[r²SCAN with semicore states] am-InGaZnO4, O atom (bonded to 2 In and 1 Ga at 1.86 to 2.21 Å), defect-free, quenched sample 5 (remark: such values missed their lab check; a learned potential made the glass): nuclear quadrupole coupling constant C_Q of ¹⁷O = 4.39 MHz
[r²SCAN+rVV10] wurtzite GaN in which Ca replaces 12.5% of the cations and 4.17% of the N sites are left vacant for charge compensation, stress-free, one quasi-random Ga42Ca6N46 cell: mass density ρ = 5.561 g/cm^3